DFT results

interface of CdTe with HgₓMg₁₋ₓTe (x = 0.4375), coherently strained to (001)-oriented CdTe; HSE06 with spin–orbit coupling; CBO (Hg₀.₄₃₇₅Mg₀.₅₆₂₅Te relative to CdTe): -0.0738 eV; VBO (CdTe relative to Hg₀.₄₃₇₅Mg₀.₅₆₂₅Te): 0.111 eV; theoretical bandgap of CdTe: 1.27 eV; theoretical bandgap of Hg₀.₄₃₇₅Mg₀.₅₆₂₅Te: 1.30 eV
Fm-3m Pd(111) on Pnma ScAlO3(100); r²SCAN+rVV10; closest atomic contact across the interface: 2.11 Å; interfacial dipole shift: 0.989 eV
NiTe₂(0001) [P3̄m1] grown on GeSb₂Te₄(0001) [R3̄m], lattice match 2; r²SCAN+rVV10 (remark: this method failed a lab check: work of separation); work per unit area to separate the interface into two free surfaces: 0.308 J m⁻²
Ni₃Ge on a SiGe(001) substrate; r²SCAN; specific interfacial energy: 0.747 J m⁻²
P63/mmc Zr3Al3C5(0001) on P4/nmm SrHCl(001), fit 2; r²SCAN+rVV10 (remark: this method failed a lab check: work of separation); work per unit area to separate the interface into two free surfaces: 0.576 J m⁻²
GaN(110) [F4̄3m]/CaB₂O₄(101) [Pbcn] stack; r²SCAN+rVV10 with HSE06 band edges; VBO (GaN relative to CaB₂O₄): 2.26 eV; CBO (GaN relative to CaB₂O₄): -1.95 eV
SrS₂(112) [I4/mcm] grown on Y₃Al₅O₁₂(110) [Ia3̄d]; r²SCAN+rVV10; closest atomic contact across the interface: 2.27 Å
Pa(101) [I4/mmm] grown on YSi₂(101) [I4₁/amd]; r²SCAN+rVV10; work per unit area to separate the interface into two free surfaces: 3.41 J m⁻²; closest atomic contact across the interface: 2.86 Å; work function of Pa minus that of YSi₂: -1.17 eV
Ar(110) [Fm3̄m]/BN(110) [F4̄3m] stack; r²SCAN+rVV10 with HSE06 band edges; VBO (Ar relative to BN): -3.21 eV; CBO (Ar relative to BN): 1.41 eV
CaPtO₃(011) [Cmcm]/ScN(100) [Fm3̄m] stack; r²SCAN+rVV10 with HSE06 band edges; VBO (CaPtO₃ relative to ScN): -1.74 eV; CBO (CaPtO₃ relative to ScN): 0.447 eV
InPO4 [P6222]; r²SCAN; net spin moment: 0.00 μB/atom
RbErO₂(101̄4) [R3̄m]/GeTe(112̄0) [R3m] stack; r²SCAN+rVV10 with HSE06 band edges (remark: 4f levels left out); VBO (RbErO₂ relative to GeTe): -2.19 eV